Computed values

HSE06 gives rhombohedral Al2 Mn1 O24 P6 Sb2 [R-3] a largest absolute integrated magnetization in any Mn atomic sphere of 4.44 μB.
r2SCAN gives trigonal F6 Na1 Pu1 Rb1 [P-31c] a ΔE_hull of 73 meV per atom, a cohesive energy of 4.64 eV/atom, a density ρ of 4.25 g/cm3 and a formation energy per atom including spin-orbit coupling of -3.504 eV/atom.
r2SCAN predicts that trigonal Al1 C1 Nb1 Ti1 [P-3m1] has an average Bader volume per Ti atom of 10.1 Å3, an average Bader volume per Nb atom of 14.7 Å3, an average Bader volume per Al atom of 20.1 Å3 and an average Bader volume per C atom of 12.0 Å3.
r2SCAN predicts that orthorhombic As1 Pd2 Pt1 [Cmcm] has a σ_abs/V for a small spherical nanoparticle in water at λ = 400–700 nm of 18 μm²/μm³ and a σ_abs/V for a small spherical nanoparticle in water at λ = 700–1350 nm of 5.1 μm²/μm³.
r²SCAN+U+rVV10 predicts that PuVCl5 [P21/m] has a conduction-band effective mass along b of 10 m0.
r2SCAN predicts that hexagonal Ce2 N3 Sr1 [P63/mmc] has a NN Ce–N separation of 2.42 Å and a NN Sr–N separation of 2.74 Å.
r²SCAN+U gives monoclinic FePO4·H2O [C2/c] an electron band mass of 38.00 m0.
HSE06 gives hexagonal Ag5 K1 S3 [P-62c] a computed bandgap energy of 1.20 eV.
r2SCAN gives HfVB2 [Amm2] a d ln M/d ln V of 8.70 and a hydrostatic bulk modulus of 218 GPa.
r2SCAN gives Ti7Zn3 [C2/m] a d ln M/d ln V of 2.60 and a hydrostatic bulk modulus of 104 GPa.
HSE06 predicts that hexagonal Ca2 Ni12 Si7 [P-6] has a computed bandgap energy of 0.00 eV.
r2SCAN gives orthorhombic La3 Mg1 Ni3 [Cmcm] a width of the hyperbolic frequency range of 0.00 eV and a mean ε2 over 800–2500 nm (interband only, no Drude term) of 41.